Simulation summary

compound  space group  theory  directionally averaged coefficient of linear thermal expansion at room temperature from HSE06 within the full quasiharmonic approximation [ppm/°C]
NdAsO4  P2_1/c  fully quasi-harmonic phonons in HSE06 (with r2SCAN's k-mesh correction)  7.7